DFT results

HSE06 predicts that a Si vacancy near the interface of SiO2 on 4H-SiC(1-100) (1.9 Å into the 4H-SiC from interface 1, at a site bonded to 4 C) (remark: one site in one model; shallow levels aren't counted; the defect moves or rebonds away from this site; its rebonding leaves an atom further out short of a bond; a broken-symmetry spin state) has a q(E<sub>F</sub> = E<sub>VBM</sub>), 4H-SiC of 2 e and an equilibrium charge state at E<sub>F</sub> = E<sub>C</sub> in 4H-SiC of -3 e.